Calculated properties

ScCu$_5$Ga$_7$ in Cm, monoclinic, silicon atom occupying a gallium lattice site (next to 4 Cu, 9 Ga and 1 Sc), 1 in 14
functional: HSE
energy of substitution: 0.6 eV

tetragonal Heusler Rh$_2$CoSb, (100) slab, 3.9 Å film
functional: PBEsol+DMFT
theoretical E$_{gap}$: 0.0 eV

SrMg3Cu in P21/m, (001) surface, 13.7 Å film
functional: r²SCAN
average nearest-neighbor distance: 2.802 angstrom
separation of the film's two opposite outermost atomic planes: 11.96 angstrom
shortest nearest-neighbor distance: 2.651 angstrom

CuAsF$_5$ in C2/c, monoclinic
functional: HSE06+D3
remark: not the ground state
net spin moment: 0.1 μ_B/atom

RbZnP in P$\bar{6}$m2, hexagonal, (11$\bar{2}$0) slab, 10.1 Å film
functional: DFT-LDA
electron affinity: 2.6 eV

Y$_4$SiPTeSe in P2/m, monoclinic
functional: r²SCAN
mean atomic volume: 25 Å³ per atom

Mg$_8$PdAu$_2$ in Immm, orthorhombic
functional: DFT-LDA
density of states within about 0.4 eV of the Fermi energy: 0.342 states/eV per atom

BeCdZn2S4 in R3m, P substituting for S (next to 1 Be and 3 Zn), 1 in 16
functional: MACE-MPA-0 (machine-learned potential)
energy of substitution: 1.7 eV